Simulation summary

- substitutional Co on Si sites at the (131) twin boundary in C54 TiSi₂, areal solute density 1.37 atoms/nm², lattice parameters ordered a < b < c: r2SCAN d_min(Co-Si) 2.32 Å, d_min(Co-Ti) 2.46 Å, q_Bader(Co solute) -0.69 e, grain boundary expansion relative to the clean boundary, measured along the boundary normal -0.06 Å